We ran DFT (r2SCAN) on YMn2SnSi in I4mm (+2% uniaxial strain along [110], other dimensions held) and found that its D(E) averaged from about 0.4 eV below to about 0.4 eV above EF is 0.561 states/eV per atom and its max. atomic spin moment ms is 2.668 Bohr magnetons.

We ran hybrid DFT (HSE06) on ZrPdSi₃ in P2/m and found that its computed energy gap is 0.0 eV.

When AlB2-type hafnium diboride in P6/mmm (+3% [0001] uniaxial strain) is calculated with AM05, the lowest zone-center optical phonon frequency (negative if imaginary) is 436.5 cm-1.

When Cs₃Rb₂CuBiSb in R3m is calculated with evGW@r2SCAN, the computed energy gap is 1.8 eV.

We ran DFT-PBEsol on Ba₂GeS₃ in C2/c and found that its computed Eg^dir is 2.072 eV.

When NaCuSe in Cmme (+1% biaxial strain in the (001) plane) is calculated with hybrid DFT (HSE06), the computed Eg^dir is 3.338 eV and the median optical transition energy is 6.084 eV.

When HfZrTaO₆ in Cmmm is calculated with SevenNet-0 (machine-learned potential), the enthalpy of formation is -3.1 eV/atom.

We ran DFT-PBEsol on AlB2-type TaB2 in P6/mmm (on the lattice of MoB2) and found that its Debye temperature from elastic wave velocities is 688.4 K. Experiment gives unstrained TaB2 (P6/mmm) a Debye temperature of 452 K (calorimetric, low temperature, acoustic modes only convention, low-temperature heat capacity).